DFT results

Within PBEsol + spin-orbit coupling, Au1 Ga2 La1 Pt1 [P4/nmm] is found to have a median phonon energy weighted by contribution to the resistivity at 77 K of 6.5 meV.
Within PBEsol + spin-orbit coupling, ScZrBi [P4/nmm] is found to have a median phonon energy weighted by contribution to the resistivity at 77 K of 9.8 meV.
delta′-dititanium nitride [I4$_1$/amd] was studied in r2SCAN, where its median phonon energy weighted by contribution to the resistivity at 77 K equals 16 meV.
Y3Sc2Cu3 [Immm] was studied in r2SCAN, where its median phonon energy weighted by contribution to the resistivity at 77 K equals 10 meV.
Within PBEsol + spin-orbit coupling, Hf4Al3 [P6/mmm] is found to have a median phonon energy weighted by contribution to the resistivity at 77 K of 13 meV.
Pt3 Ta1 [Pmmn] was studied in PBEsol + spin-orbit coupling, where its median phonon energy weighted by contribution to the resistivity at 77 K equals 13 meV.
P2 Sc3 Te1 [P6$_3$/mmc] was studied in PBEsol + spin-orbit coupling, where its median phonon energy weighted by contribution to the resistivity at 77 K equals 21 meV.
Within r2SCAN, BaPdSi3 [I4mm] is found to have a median phonon energy weighted by contribution to the resistivity at 77 K of 14 meV.
Within PBEsol + spin-orbit coupling, ThRh2B2C [I4/mmm] is found to have a median phonon energy weighted by contribution to the resistivity at 77 K of 12 meV.
Within PBEsol + spin-orbit coupling, Au1 Ca1 [Cmcm] is found to have a median phonon energy weighted by contribution to the resistivity at 77 K of 7.4 meV.
ScNi [Pm-3m] was studied in r2SCAN, where its median phonon energy weighted by contribution to the resistivity at 77 K equals 13 meV.
Sc3As2Te [P63/mmc] was studied in r2SCAN, where its median phonon energy weighted by contribution to the resistivity at 77 K equals 19 meV.
Au2 Y1 [I4/mmm] was studied in r2SCAN, where its median phonon energy weighted by contribution to the resistivity at 77 K equals 8.2 meV.
Sn2 Zr1 [Fddd] was studied in r2SCAN, where its median phonon energy weighted by contribution to the resistivity at 77 K equals 13 meV.
Within r2SCAN, LaPdCuGe2 [I-4m2] is found to have a median phonon energy weighted by contribution to the resistivity at 77 K of 10 meV.
Within r2SCAN, Mo7 Nb1 [P4/mmm] is found to have a median phonon energy weighted by contribution to the resistivity at 77 K of 23 meV.
Within r2SCAN, Ni1 Pt2 Y3 Zn3 [P$\bar{6}$2m] is found to have a median phonon energy weighted by contribution to the resistivity at 77 K of 11 meV.
Ga2 Hf1 [I4$_1$/amd] was studied in r2SCAN, where its median phonon energy weighted by contribution to the resistivity at 77 K equals 13 meV.
Zr3Hg [Pm-3n] was studied in r2SCAN, where its median phonon energy weighted by contribution to the resistivity at 77 K equals 15 meV.
Within r2SCAN, Nb4NiSi [P4/mcc] is found to have a median phonon energy weighted by contribution to the resistivity at 77 K of 16 meV.
Y2Pt2In [P4/mbm] was studied in r2SCAN, where its median phonon energy weighted by contribution to the resistivity at 77 K equals 8.4 meV.
La6Sn3O2 [I4/mmm] was studied in PBEsol + spin-orbit coupling, where its median phonon energy weighted by contribution to the resistivity at 77 K equals 11 meV.
In2 Pt1 Sr1 [Cmcm] was studied in PBEsol + spin-orbit coupling, where its median phonon energy weighted by contribution to the resistivity at 77 K equals 9.7 meV.
Pt1 W1 [Pmma] was studied in PBEsol + spin-orbit coupling, where its median phonon energy weighted by contribution to the resistivity at 77 K equals 16 meV.